Calculated properties

SnSeTe, 2D form / PBEsol (remark: doubtful) / work function 4.96 eV
TaSe2, 2D form, in the MoSe2 lattice / r²SCAN / work function 5.36 eV
TaSnSe2S2, 2D form / PBEsol / work function 5.19 eV
ZrSnSe4, 2D form, +2.4% in-plane uniaxial strain perpendicular to the shortest lattice vector / PBE / work function 5.91 eV